LAK on r²SCAN geometries predicts that a Ga atom (neighbours O at 1.87, 1.89, 1.89 and 2.01 Å; nearest metal Ga at 2.86 Å; 1.73 Å from the defect) at an O vacancy (charge +1; the missing O was bonded to 3 Ga; nearest metals Ga at 1.7 Å, Ga at 1.9 Å, Ga at 2.4 Å, Ga at 3.3 Å and Ga at 3.6 Å) in amorphous Ga2O3 (a-Ga2O3) (remark: a learned potential made the glass; this form is never the stable one in HSE06) has a l = 0 component of the spin population in the atom's PAW augmentation sphere of 0.048 electrons, a p-electron spin moment of the atom within its PAW sphere of 0.051 electrons and a d spin density integrated over the atom's PAW sphere of 0.014 electrons. LC-ωPBE-D3(BJ)/SMD//B3LYP-D4 with no outer waters and a literature proton hydration energy predicts that the aqueous protolysis reaction [In(C2H7NO)(H2O)4]³⁺ ⇄ [In(C2H7NO)(OH)(H2O)3]²⁺ + H⁺ (ligand, in any protonation state: ethanolamine) (remark: the same calculation in ωB97M-V/SMD missed its lab check; the method's mean absolute error on like measurements is 4.1 log units) has a −log K_a at 25 °C of 1.6. PBE0-D3(BJ)//ωB97X-D3(BJ) predicts that the bimolecular gas-phase exchange InCl3 + SiH2Cl2 → InHCl2 + SiHCl3 (remark: not checked against measurements) has a heat of reaction ΔH at 298 K of -6.9 kJ/mol. HSE06 predicts that a defect pair of a magnesium-on-silicon substitution and an oxygen-on-nitrogen substitution (Mg(Si)–O(N)) in β-Si3N4 (charge +1, spin 1, on the N site with 3 Si at a mean 1.74 Å, about C1 symmetry, nucleus: N with 3 Si at 1.74 to 1.77 Å, 2.84 Å from the atom with the most spin) has a ¹⁴N principal hyperfine coupling constant (smallest in magnitude) of 0.66 MHz, a principal component of A(¹⁴N) with the second-largest magnitude of 0.71 MHz, a principal ¹⁴N hyperfine coupling constant of largest magnitude of 9.04 MHz and a core contribution to A_iso(¹⁴N) of -2.70 MHz.